Simulation summary

6-layer stack of BN in Ab Ca Ab Bc Ca Ab stacking, stacking order: bottom → top, anions: uppercase by LDA (remark: not checked against measurements) => valence band maximum relative to the vacuum above -5.590 eV, conduction band minimum relative to the vacuum above -1.807 eV
a bilayer of WSiGeN4 (N-Ge-N-W-N-Si-N from the bottom) on WSi2N4 in AbBcBbA BcCaCcB stacking, sites lettered from the bottom, anions in capitals, strained to a common lattice by LDA (remark: not checked against measurements) => valence band maximum relative to the vacuum above -4.568 eV, conduction band minimum relative to the vacuum above -3.408 eV
5-layer stack of InSe in AbbA CaaC BccB CaaC AbbA stacking, stacking order: bottom → top, anions: uppercase by rev-vdW-DF2 with spin-orbit coupling (remark: not checked against measurements) => valence band maximum relative to the vacuum above (at 0.12 of the way from Γ to K) -5.563 eV, share of the valence band maximum on layer 1 from the bottom 11 %, share of the valence band maximum on layer 2 from the bottom 24 %, share of the valence band maximum on layer 3 from the bottom 30 %, share of the valence band maximum on layer 4 from the bottom 24 %, share of the valence band maximum on layer 5 from the bottom 11 %
an α-In2Se3-type monolayer of Ga2Se2Te (Se-Ga-Se-Ga-Te from the bottom), the polar form is the one with its fourfold metal below, in the reversed form with its fourfold metal above, on the polar form's lattice by PBEsol with spin-orbit coupling (remark: not checked against measurements) => valence band maximum relative to the vacuum above (at Γ) -4.545 eV, conduction band minimum relative to the vacuum above (at 0.92 of the way from Γ to M) -3.630 eV
a bilayer of α-In2Se3-type Ga2Te3 (fourfold side down) in AbBcA BcCaB stacking, sites lettered from the bottom, anions in capitals by rev-vdW-DF2 (remark: not checked against measurements; rough, as the gap is nearly or fully closed; a layer's own planes slip at some shifts, so it may keep its form only by symmetry) => valence band maximum relative to the vacuum above -5.273 eV, conduction band minimum relative to the vacuum above -5.336 eV
NbOI2-structured monolayer NbOCl2, strain of +4% along the halogen-bridged axis, metal-oxygen chain lattice constant held, relaxed from polar initial positions by HSE06 on r²SCAN+rVV10 geometries (remark: not checked against measurements) => valence band maximum relative to the vacuum above (at X) -6.626 eV, conduction band minimum relative to the vacuum above (at Y) -4.937 eV
SnS-type monolayer of SnSiS2 (Si and S above, Sn and S below), after relaxation of an initially polar structure by LDA (remark: not checked against measurements; another form is lower than the polar one) => valence band maximum relative to the vacuum above -5.364 eV, conduction band minimum relative to the vacuum above -4.629 eV
bilayer of SnSSe (S-Sn-Se from the bottom) in AbC AbC stacking, stacking order: bottom → top, anions: uppercase by HSE06 on r²SCAN+rVV10 geometries (remark: not checked against measurements) => valence band maximum relative to the vacuum above (at 0.04 of the way from Γ to M) -6.340 eV, share of the valence band maximum on layer 1 from the bottom 99 %, share of the valence band maximum on layer 2 from the bottom 1 %, conduction band minimum relative to the vacuum above (at M) -4.866 eV, share of the conduction band minimum on layer 1 from the bottom 9 %, share of the conduction band minimum on layer 2 from the bottom 91 %